Calculated properties

Compound & Symmetry & measured & Method & Enthalpy of formation [eV/atom] \\
\hline
AgYTe2 & P3m1 & - & DFT-r2SCAN & -1.08 \\
orthorhombic LiBH4 & - & formation enthalpy = -45.9 kcal/mol (298.15 K) & rev-vdW-DF2 & -0.34 \\